HSE06 run on an O vacancy with added H near the interface of amorphous SiO2 on amorphous InGaZnO4 (model 2), 2.1 Å into the amorphous InGaZnO4 from interface 2 (remark: one site in one model; one charge is only metastable; the glass itself may hold the carrier; the passivant doesn't stay bonded at the defect; its depth differs with its charge; this method missed its lab check) finished: Et − Ev (+3/+1), a-InGaZnO4 = 3.06 eV
HISS run on O vacancy with 2 N in place of 2 O beside it near the interface of amorphous Al2O3 on amorphous InGaZnO4, 5.1 Å from interface 1 on the amorphous Al2O3 side (remark: one site in one model; the glass itself may hold the carrier; the defect moves or rebonds away from this site; includes a wider rearrangement of the stack; the same calculation in HSE06 missed its lab check) finished: Et − Ev (+2/0), a-InGaZnO4 = 2.75 eV
TASK run on V_O defect in the interface region of a-HfO2 on a-InGaZnO4, d = 4.1 Å from interface 2 into a-InGaZnO4, first shell 1 Ga / 3 In (remark: one site in one model; the glass itself may hold the carrier; the defect moves or rebonds away from this site; a nearby site is lower; a lower state of another sort isn't counted; a lower structure may be missing; the same calculation in HSE06 missed its lab check) finished: Et − Ev (+2/0), a-InGaZnO4 = 2.39 eV